First-principles data

r²SCAN gives cubic Li₆Zn₁₃O₁₆ (No. 218) an electron Fröhlich coupling constant α of 1.16, a large electron polaron binding energy of 79.8 meV, an electron large-polaron effective mass of 0.373 m0, a Fröhlich coupling constant for holes of 2.82, a binding energy of the large hole polaron of 199.0 meV and a hole large-polaron effective mass of 3.598 m0.

r²SCAN predicts that orthorhombic Li₂Zn₄O₅ (No. 58) has an electron Fröhlich coupling constant α of 1.20, a large electron polaron binding energy of 78.8 meV, an electron large-polaron effective mass of 0.359 m0, a Fröhlich coupling constant for holes of 3.43, a binding energy of the large hole polaron of 228.2 meV and a ⟨ħω_LO⟩ of 65 meV.

r²SCAN gives Li6ZnO4 (P42/nmc) an electron Fröhlich coupling constant α of 2.26, a large electron polaron binding energy of 180.2 meV, an electron large-polaron effective mass of 0.944 m0, a ⟨ħω_LO⟩ of 77 meV, an ε_∞ (polaron model input) of 2.98 and an ε_static (polaron model input) of 8.3.

r²SCAN predicts that orthorhombic Ti₂O₃F₂ (No. 71) has an electron Fröhlich coupling constant α of 3.26, a large electron polaron binding energy of 299.9 meV, an electron large-polaron effective mass of 3.452 m0, a Fröhlich coupling constant for holes of 4.74, a binding energy of the large hole polaron of 447.3 meV and a ⟨ħω_LO⟩ of 89 meV.

r²SCAN predicts that orthorhombic strontium gallate (No. 62) has an electron Fröhlich coupling constant α of 1.38, a large electron polaron binding energy of 101.5 meV, an electron large-polaron effective mass of 0.390 m0, a ⟨ħω_LO⟩ of 72 meV, an ε_∞ (polaron model input) of 4.05 and an ε_static (polaron model input) of 15.2.